With r2SCAN meta-GGA, we obtain for the N-doped (21-31) twin boundary in hcp Ru (solute in interstitial positions, 3.21 per nm² of boundary area) a minimum N-Ru distance of 1.95 angstrom, a Bader charge on the nitrogen solute of -1.00 e and a normal expansion relative to the clean grain boundary of 0.15 angstrom.
With r2SCAN on r2SCAN+rVV10 geometries, we obtain for an N atom (in C8H24N4Ta; bonded to 2 C and Ta; one of 2 alike) of reacted Ta(NMe2)5 (split into C8H24N4Ta (on Al and O) and C2H6N (on Al)) on pristine α-Al2O3(0001) (adsorption density 0.73 nm⁻²) (remark: other products may be lower) a ground-state q_Bader(N) of -1.22 e, a QTAIM charge of N in the presence of the core hole, including the hole's charge of -1.18 e, a Bader electron gain ΔN of the adsorbate in response to core ionization (overestimates the transferred charge) of 0.19 and a highest minus lowest initial-state N 1s core-level shift (CLS) among like atoms of 0.32 eV.
With ωB97M-V//ωB97X-D3(BJ), we obtain for the gas-phase reaction HfCp2Cl2 + Si(OH)2(OSiH3)2 → Hf(OSi(OH)(OSiH3)2)Cp2Cl + HCl (second reactant: a molecular model of a geminal silanol; surface modeled: silica) (remark: not checked against measurements) a 298 K reaction enthalpy of -6.4 kJ/mol, a molar Gibbs energy change on reaction at 100 °C and a pressure of 1 bar of 16.9 kJ/mol, a molar Gibbs energy change on reaction at 200 °C and a pressure of 1 bar of 23.9 kJ/mol, a molar Gibbs energy change on reaction at 300 °C and a pressure of 1 bar of 31.0 kJ/mol and a molar Gibbs energy change on reaction at 400 °C and a pressure of 1 bar of 38.1 kJ/mol.
Calculations on a nitrogen–silicon defect pair (NGe–SiGe) in alpha-Ge (spin magnetic moments of 1 and 0 μB in charge states 0 and -1, respectively) with HISS (remark: such values missed their lab check) yield an E_em^vert (e⁻ capture, initial q = 0) of 0.20 eV, a vertical electron photoionization energy of the defect in charge state -1 of 0.91 eV, an E_em for hole capture at q = -1 (vertical, if radiative) of 0.15 eV and a vertical optical transition energy for hole ionization at q = 0 of 0.86 eV.
Calculations on a nitrogen–vacancy defect pair (NC–VSi) in 4H-SiC (4H polytype, charge 0, spin 3/2, on the hexagonal site of C and the quasi-cubic site of Si, about Cs symmetry, nucleus: C with 4 Si at 1.88 to 1.91 Å, 2.92 Å from the atom with the most spin, mean of 2 alike) with HSE06 hybrid DFT (remark: a state with opposed spins is lower; not HSE06's ground state) yield a principal ¹³C hyperfine coupling constant of smallest magnitude of 5.37 MHz, an intermediate-magnitude principal value of the ¹³C hyperfine tensor of 5.53 MHz, a principal ¹³C hyperfine coupling constant of largest magnitude of 10.2 MHz and a core-polarization contribution to the ¹³C isotropic hyperfine coupling constant of -1.52 MHz.
With RPBE on r2SCAN geometries, we obtain for silicon-site silver (AgSi) in WSi2 (No. 139) (rich conditions defined by equilibrium with the elemental solids or by vacancy formation energies falling to zero, other intermetallic or compound phases disregarded) (remark: not checked against measurements; may not be converged with the cell's size) a defect formation energy of dissolved Ag, W-rich chemical potentials, bulk Ag reference of 2.15 eV and a defect formation energy of dissolved Ag, Si-rich chemical potentials, bulk Ag reference of 2.61 eV.
With r2SCAN meta-GGA, we obtain for oxygen vacancy in amorphous indium–gallium–zinc oxide (In:Ga:Zn atomic ratio 4:1:1) (mean of O bonded to 3 In and 1 Ga) (remark: a learned potential made the glass; not checked against measurements) an energy relative to the mean O site, charge state +2 of -0.09 eV.
With ωB97M-V//r2SCAN+rVV10, we obtain for the reaction [C2H3O2]H* + HfCl4 → [C2H3O2]HfCl3* + HCl at a full inhibitor layer of acetic acid (bound by AcOH + OH* → C2H3O2* + H2O; 3.9 per nm²) on amorphous Ta2O5 with 4.7 OH per 100 Å² of surface (1.27 nm² of surface per supercell) (remark: not checked against measurements; an unconfirmed saddle; one patch of a glass that a learned potential made; the slab has a lower form) an apparent barrier (transition state vs. separated reactants) of -0.43 eV and a transition-state energy relative to the adsorbed state of 1.46 eV.
Calculations on the gas-phase ion-pair formation e⁻ + MgCl(OMe) → MgCl⁻ + OCH3⁺ (rearranged) + e⁻ with ωB97M-V//ωB97X-D3(BJ) (remark: not checked against measurements) yield a 0 K thermochemical threshold energy of 9.59 eV.
With HSE06 hybrid DFT, we obtain for magnesium-site gold (AuMg) in periclase (MgO) (most stable configuration of each charge state) (remark: the spin is unsure; not checked against measurements) a donor level (+/0) above E_v of 2.41 eV, a pressure coefficient of ε(+1/0) − E_V of 17 meV/GPa and a pressure coefficient of the depth of the (+1/0) charge transition level below the conduction band edge of 47 meV/GPa.
Calculations on an In atom (bonded to 6 O; 3.50 Å from the defect) at interstitial H (charge -1; as a hydroxyl; nearest metals Zn at 2.3 Å, Zn at 2.6 Å, Zn at 2.6 Å, In at 2.7 Å and Ga at 3.0 Å) in amorphous oxide with a metal composition of In:Ga:Zn = 5:1:3 with r2SCAN meta-GGA (remark: such values missed their lab check, which had only other elements; a learned potential made the glass; it may ionize in a larger cell; metals trap two of the electrons, and in HSE06 such forms are almost never as stable as charge +1) yield a ¹¹⁵In NQCC (C_Q) of -141 MHz and an asymmetry η_Q of the quadrupole coupling tensor of 0.75.
With ωB97M-V/C-PCM//B3LYP-D4, we obtain for the aqueous oxidation of the Si-Si bond of Si(OSiH3)2(SiH3)-SiH3 (a cluster model of silicon under its native oxide) by H2O2 (3 additional explicit water molecules, 1 M etchant, stepwise oxidation) (remark: this method missed its lab check; the change with temperature is unreliable) a common logarithm of the transition-state theory (TST) rate per bond per second in 1 molar etchant at 80 °C of -5.7.